Compound  Symmetry  Case  Theory  Remark  Result
transition state of the gas-phase protolysis Ti(N(CH3)2)4 + N2H4 → Ti(N(CH3)2)3(NH2NH) + HN(CH3)2  -  singlet path  ωB97X-D3(BJ)  -  absolute frequency of the imaginary mode 1082 cm⁻¹; q_Hirshfeld (first reactant fragment) -0.14 e
gas-phase dissociative ionization e⁻ + GeH2(tBu) → GeH(tBu)⁺ + H + 2 e⁻  -  -  B2GP-PLYP-D3(BJ)//ωB97X-D3(BJ)  not checked against measurements  0 K thermochemical threshold energy 10.11 eV
MgO (magnesium oxide)  -  H interstitial, charge 0, spin 1/2, about Td symmetry, nucleus: Mg with 1 H at 1.87 Å and 6 O at 2.08 to 2.19 Å, 1.87 Å from the atom with the most spin, mean of 4 alike  PBEsol on HSE06 geometries  this charge is never the stable one; the isotropic part lacks core polarization  ²⁵Mg Fermi contact term a_iso 0.12 MHz; dipolar hyperfine constant b(²⁵Mg) with A∥ = a + 2b -0.67 MHz
In in place of one Si atom 4.2 Å below the Si-terminated TaSi2(10-12) surface  -  -  BEEF-vdW on rescaled rev-vdW-DF2 geometries  the same calculation in rev-vdW-DF2 missed its lab check on pure metals  formation energy of substitutional In at the Si site relative to InH₃(g) − 3/2 H₂(g) and Si(s) 0.19 eV
amorphous In-Ga-Zn oxide (In:Ga:Zn = 1:3:6)  -  O atom (bonded to 2 In and 1 Zn; to 1 In, 1 Ga and 2 Zn without the defect; 2.15 Å from the defect) at an O vacancy holding one H (charge +1; as H on metal; the missing O was bonded to 2 In, 1 Ga and 1 Zn; nearest metals In at 1.8 Å, Zn at 2.2 Å, Ga at 2.2 Å, In at 2.5 Å and Zn at 3.4 Å)  r²SCAN  such values missed their lab check; a learned potential made the glass; includes a lasting rearrangement of the glass  C_Q (e²qQ/h) of ¹⁷O 4.97 MHz; EFG asymmetry parameter η 0.42
Cu₂O(100) slab with 5.6 bridge-bonded OH per nm² (native Cu oxide model)  -  reaction [C4H12NSi]* + Ru(tmm)(CO)3 → [C4H12NSi]Ru(tmm)(CO)2* + CO (Ru(tmm)(CO)3 = tricarbonyl(trimethylenemethane)ruthenium) at a full inhibitor layer of bis(dimethylamino)dimethylsilane (bound by SiMe2(NMe2)2 + H* → SiC4H12N* + C2H7N; 1.4 per nm²), 1.43 nm² cell, gas at 10 Pa  transition-state theory on optB88-vdW//r2SCAN+rVV10  not checked against measurements; an unconfirmed saddle; with estimated vibrations  log10 of the net rate per site in s⁻¹ at 150 °C, for this reaction in the absence of competing ones -18.0; log10 of the net rate per site in s⁻¹ at 250 °C, for this reaction in the absence of competing ones -14.8; log10 of the net rate per site in s⁻¹ at 350 °C, for this reaction in the absence of competing ones -12.6
bixbyite In2O3  Ia-3  Cr on In's site, on the In site with 6 O neighbours at a mean 2.19 Å, net spin 1 μB at charge +2 and 2 μB at charge +1  HISS + one-dimensional multiphonon theory with HSE06 coupling  the carrier changes its orbital on the way; the host also self-traps holes; the repulsion is overstated; such values missed their lab check badly, and real capture can be far faster  direct MPE hole capture cross section at room temperature (initial charge +1) 1.8e-22 cm²
bare Mo(110) slab  -  pentanenitrile adsorbed, 1.12 nm² cell  rev-vdW-DF2//r2SCAN+rVV10  this method missed its lab check on desorption  molecular adsorption energy (negative if bound) -3.44 eV
the reaction SiH2Br* → SiHBr* + H* on Si-terminated ZrSi2(021) (axes c < a < b)  -  -  r2SCAN+rVV10//rev-vdW-DF2  not checked against measurements  reaction energy relative to isolated adsorbed species, without coadsorbate interactions -0.41 eV
HfO₂:Sc (Pca2₁, 6.25% cation-site substitution, 1.56% of O sites vacant for charge balance)  -  (001) film at 0% biaxial strain, one quasi-random Hf30Sc2O63 cell  r2SCAN+rVV10  -  density (ρ) 10.105 g/cm3; effective polar optical phonon frequency 311 cm⁻¹
dangling bond on a Ga atom back-bonded to two As and one O, near the interface between Al₂O₃ and GaAs(001) terminated by Ga  -  0.5 Å into the GaAs from interface 2, the lower cation-terminated (001) face of GaAs against Al2O3, total charge 0, reaction: Ga• + HF → Ga-F + H  r2SCAN+rVV10  one path at one site in one model; the released atom ends up bonded, not free; not checked against measurements  E_IS − E(DB⁰) − E(HF, gas) -0.17 eV; E_TS − E(DB⁰) − E(HF, gas) -0.06 eV; reaction energy from isolated reactants to isolated products 0.27 eV
NiSi₂ (nickel disilicide)  -  densely packed step exposing a triangular microfacet (step B) on the (111) facet, fluorite structure, unreconstructed, terrace ending in a whole Si-Ni-Si layer, one layer high, from the vicinal (110) surface with terraces 4.4 Å wide, second lowest-energy edge termination in PBEsol at midway chemical potentials, whose least coordinated atom is Ni with 4 neighbours, with 1 fewer Si atom per period than the crystal and its terraces would have, for the Ni atom with 4 neighbours within 2.80 Å  GGA-PBEsol  -  atomic shift from the bulk-truncated position perpendicular to the vicinal plane (positive toward the vacuum) -0.15 Å; mean signed deviation of bond lengths from their bulk values -4.7 %; occupied d-band center relative to the Fermi level -2.33 eV
β-Si₃N₄(0001) surface terminated with 6.0 NH₂ and 6.0 NH per nm²  -  band of the antisymmetric N-H stretch of weakly hydrogen-bonded NH2 bonded to Si (7 modes per cell) at the reacting site before the step N-H* + MoCl5 → N-MoCl4* + HCl, 1.5 nm² cell  rev-vdW-DF2  not checked against measurements  absolute IR intensity A per cell (E-field perpendicular to the surface) 25 km/mol
4H-silicon carbide  -  B substitutional on Si, on the hexagonal site of Si, net spin 1 μB at charge 0 and 0 μB at charge -1  r2SCAN + one-dimensional multiphonon theory with HSE06 coupling  from an extrapolated curve; near or past the s-wave limit, so it only shows fast capture; such values missed their lab check badly, and real capture can be far faster  direct MPE hole capture cross section at room temperature (initial charge -1) 2.2e-14 cm²
fluorine-passivated wurtzite ZnO(101̄0) with 11.9 fluorine atoms per nm²  -  ligand transfer F* + Si(CH3)3(NMe2) → NMe2* + SiF(CH3)3, which hands NMe2 to a top Zn atom (originally bonded to 4 F and 1 O), 1.34 nm² cell  HSE06-D3(BJ)//r2SCAN+rVV10  not checked against measurements; its electronic state is in doubt; the path was followed in a higher electronic state; the surface is metastable, as it has a lower form  ΔE_rxn (separated reactants → adsorbed products, before desorption) -0.22 eV
the reaction CuI* → Cu* + I* on Al-terminated θ-CuAl2(001)  -  -  harmonic transition-state theory on optB88-vdW//rev-vdW-DF2  the same calculation in rev-vdW-DF2 missed its lab check on barriers; the surface itself rearranges; the saddle has no imaginary mode on a rigid slab  log10 of the reverse reaction rate per site in s⁻¹ at unit coverages and 300 °C 11.6
aqueous-phase oxidation of Ge(SiH₃)(OH)₂-SiH₃ (a cluster representing SiGe) at the Ge-Si bond by the HO₂⁻ ion  -  3 further explicit waters, etchant at 1 mol/L, multistep oxidation  PBE0-D3(BJ)/SMD//B3LYP-D4  this method missed its lab check; the change with temperature is unreliable; another path, with a much lower barrier, may be taken instead; ωB97M-V's barriers for Ge and SiGe are far above those from measured etch rates  log10 of the Eyring rate constant per bond (s⁻¹) at 80 °C and 1 M etchant 7.2
an N vacancy near the interface of pseudomorphic Al0.25Ga0.75N on GaN(0001)  -  1.6 Å into the GaN from interface 1, the Ga face, (0001), of GaN against Al0.25Ga0.75N, at a site bonded to 4 Ga  TASK  one site in one model; the same calculation in HSE06 missed its lab check  energy of the +1/0 transition level relative to the valence-band edge of GaN 2.66 eV; energy of the 0/-1 transition level relative to the valence-band edge of GaN 2.71 eV
two-atom system of uncharged Mn and Ga in free space  -  lowest electronic state found, relative to the separate atoms  scalar-relativistic r2SCAN  not checked against measurements  two-body interaction energy at 0.25 Å separation 8255.5 eV; two-body interaction energy at 0.3 Å separation 5352.9 eV; two-body interaction energy at 0.35 Å separation 3673.3 eV; two-body interaction energy at 0.4 Å separation 2549.4 eV; two-body interaction energy at 0.45 Å separation 1753.0 eV; two-body interaction energy at 0.5 Å separation 1235.0 eV
fluorinated monoclinic ZrO2(-111), with 18.0 F per nm²  -  etch step HBr(g) → Br (on 1 Zr) + H (on 1 O) (HBr splitting its H-Br bond, starting over Zr and O), 1.33 nm² cell  HSE06-D3(BJ)//r2SCAN+rVV10  not checked against measurements; the surface is metastable, as it has a lower form  ΔE_ads prior to reaction (< 0 when bound) -0.40 eV
decomposition of adsorbed cyclo[CH(SiCl₂)CHCHCHCH] to adsorbed cyclo[CH(SiCl)CHCHCHCH] and adsorbed Cl on Si-terminated tetragonal MoSi₂(112)  -  -  rev-vdW-DF2  this method missed its lab check; the surface itself rearranges  forward barrier E_a,fwd, referenced to the adsorbed reactant 0.82 eV
gas-phase reaction NiF2 → NiF + F  -  -  a collision-limit estimate on r2SCAN-D4//PBE0-D3(BJ)  not checked against measurements; the program warned about an electronic state  upper bound on log10(k∞/s⁻¹) at 200 °C -40.2; upper bound on log10(k∞/s⁻¹) at 300 °C -30.2; upper bound on log10(k∞/s⁻¹) at 400 °C -23.3
B20 rhodium silicide  -  -  LAK  not checked against measurements  ρλ at constant λ 77.5 ×10⁻¹⁶ Ω m²
Cl in place of Al at the Σ = 7 (321) symmetric tilt grain boundary (tilt axis [1̄11]) in CsCl-type NiAl  -  substituting for Al 0.5 Å from the boundary plane, one solute atom per 0.92 nm²  r²SCAN  not checked against measurements; the solute relaxes over 1 Å off that site  solute binding energy relative to a substitutional site in bulk NiAl, negative if bound -1.68 eV